Simulation summary

crystal & symmetry & case & functional & remark & ΔE$_{f}$ [eV] \\
\hline
Ge$_{6}$Si$_{5}$Sn & P2, No. 3 & neutral Si self-interstitial, 24 atoms per supercell, pure elements as reference & DFT (r2SCAN) & - & 4.24 \\
MgS$_{5}$SeZn$_{5}$ & P3m1, No. 156 & neutral Zn-site vacancy (site 5 of 5), 36 atoms per supercell, pure elements as reference & MACE-MPA-0 (machine-learned potential) & - & 3.81 \\
Pd$_{2}$PuSi$_{2}$ & Fmmm, No. 69 & neutral N interstitial, 30 atoms per supercell, pure elements as reference & SevenNet-l3i5 (machine-learned potential) & - & -1.12 \\
Fe$_{6}$GaGe & P$\bar{6}$m2, No. 187 & neutral Ge-on-Fe antisite defect (site 2 of 2), 24 atoms per supercell, pure elements as reference & vdW-DF-cx & doubtful: it includes the strain energy of another functional's geometry & 0.59 \\
C$_{5}$GeSi$_{6}$ & C222, No. 21 & neutral Si-on-Ge antisite defect, 48 atoms per supercell, pure elements as reference & PBEsol+D3(BJ) & doubtful: it includes the strain energy of another functional's geometry & -0.21 \\
rock-salt LaSb & Fm-3m & neutral La vacancy, 32-atom cell, Sb-rich & DFT (PBEsol) & - & 3.13 \\
Al$_{4}$Cu$_{2}$Ir & Cmmm, No. 65 & neutral Cu-site vacancy, 28 atoms per supercell, pure elements as reference & hybrid DFT (HSE06) & doubtful: it includes the strain energy of another functional's geometry & 0.86 \\
NiS$_{2}$Te & R$\bar{3}$m, No. 166 & neutral S-site vacancy, 28 atoms per supercell, pure elements as reference & MACE-MPA-0 (machine-learned potential) & - & -0.05 \\
Ag$_{2}$GePd$_{6}$ & P$\bar{6}$2m, No. 189 & neutral Ge-on-Ag antisite defect, 27 atoms per supercell, pure elements as reference & hybrid DFT (HSE06) & doubtful: it includes the strain energy of another functional's geometry & -1.54 \\
CdPb$_{2}$Se$_{3}$ & P$\bar{3}$m1, No. 164 & neutral Se-site vacancy (next to 6 Pb), 24 atoms per supercell, pure elements as reference & PET-OMat-S (machine-learned potential) & - & 2.09 \\
Ge$_{4}$IrRh$_{3}$ & Pm, No. 6 & neutral Ge-site vacancy (site 4 of 4), 32 atoms per supercell, pure elements as reference & vdW-DF-cx & doubtful: it includes the strain energy of another functional's geometry & 3.49 \\
S$_{8}$SnTi$_{2}$W & C2/m, No. 12 & neutral W self-interstitial, 36 atoms per supercell, pure elements as reference & rev-vdW-DF2 & doubtful: it includes the strain energy of another functional's geometry & 0.81 \\
Br$_{2}$Cl$_{4}$Cs$_{2}$Te & I4/mmm, No. 139 & neutral Cs-site vacancy, 36 atoms per supercell, pure elements as reference & TPSS & doubtful: it includes the strain energy of another functional's geometry & 4.64 \\
Nb$_{5}$Ta$_{2}$ & C2/m, No. 12 & neutral Ta-site vacancy, 28-atom host supercell, Nb-rich regime & DFT (PBEsol) & - & 3.13 \\
Au3Ag5In4 & P3m1 & neutral In vacancy (site 3 of 4), 48-atom cell, from the pure elements & DFT (PBEsol) & - & 0.11 \\
YIn3Te4 & R-3m & neutral In interstitial, 32-atom cell, from the pure elements & DFT (r2SCAN) & doubtful & 0.91 \\
CdPb$_{2}$SeTe$_{2}$ & P$\bar{3}$m1, No. 164 & neutral Te-site vacancy, 24 atoms per supercell, pure elements as reference & DFT (PBEsol) & - & 1.85 \\
Ir$_{7}$Zr & Fm$\bar{3}$m, No. 225 & neutral H interstitial, 32-atom host supercell, Ir-rich regime & r2SCAN+SOC & - & 0.81 \\
AgBa$_{2}$In$_{7}$ & P$\bar{4}$m2, No. 115 & neutral In-site vacancy (site 4 of 5), 30 atoms per supercell, pure elements as reference & SOGGA & doubtful: it includes the strain energy of another functional's geometry & 0.96 \\
Sr4MoAlO8 & Cmmm & neutral Sr vacancy (site 1 of 2), 28-atom cell, from the pure elements & BEEF-vdW & doubtful: it includes the strain energy of another functional's geometry & 3.79 \\
S$_{3}$Te$_{5}$Zn$_{8}$ & Pm, No. 6 & neutral Zn-site vacancy (site 8 of 8), 32 atoms per supercell, pure elements as reference & AM05 & doubtful: it includes the strain energy of another functional's geometry & 2.01 \\
SrZnBi2 & I4/mmm & neutral C interstitial, 32-atom cell, from the pure elements & DFT (PBEsol) & doubtful: it relaxed to a cell whose proportions differ from the given one's by over 8% & 4.32 \\
As$_{2}$In$_{5}$Sb$_{3}$ & C2/m, No. 12 & neutral Sb-site vacancy (site 1 of 2), 30 atoms per supercell, pure elements as reference & DFT (PBEsol) & - & 0.41 \\
La2Ni3P4 & P-4m2 & neutral Ni vacancy (site 2 of 3), 36-atom cell, from the pure elements & GAM & doubtful: it includes the strain energy of another functional's geometry & 1.10 \\
CdSeTeZn & I2$_{1}$2$_{1}$2$_{1}$, No. 24 & neutral Te-on-Zn antisite defect, 32 atoms per supercell, pure elements as reference & DFT (PBEsol) & - & 2.59 \\
GeLa$_{2}$Ni$_{4}$P$_{3}$ & P4mm, No. 99 & neutral La-site vacancy (next to 4 Ge, 4 La, 8 Ni and 6 P), 30 atoms per supercell, pure elements as reference & PET-OMat-S (machine-learned potential) & - & 3.88 \\
CuPt$_{2}$ & P$\bar{1}$, No. 2 & neutral Pt-site vacancy (site 2 of 4), 36-atom host supercell, Pt-rich regime & r2SCAN+SOC & doubtful: it includes the strain energy of another functional's geometry & 1.30 \\
Al$_{3}$IrTa$_{2}$ & P6$_{3}$/mmc, No. 194 & neutral Ir-on-Al antisite defect, 36 atoms per supercell, pure elements as reference & DFT (r2SCAN) & - & -0.19 \\
GaSiTi$_{6}$ & P$\bar{6}$m2, No. 187 & neutral Ti-site vacancy (site 1 of 2), 24 atoms per supercell, pure elements as reference & DFT (r2SCAN) & - & 1.82 \\
inverse spinel dicobalt titanate & Imma, No. 74 & neutral O-site vacancy (next to 3 Co and 1 Ti), 28 atoms per supercell, pure elements as reference & DFT (r2SCAN) & not the ground state & 4.63 \\
MgZn3S2Se2 & P3m1 & neutral S vacancy (site 2 of 4), 64-atom cell, from the pure elements & hybrid DFT (HSE06) & - & 3.95 \\
Mg14NiSn & Amm2 & neutral Sn interstitial, 32-atom cell, from the pure elements & LAK & doubtful: it includes the strain energy of another functional's geometry & 0.66 \\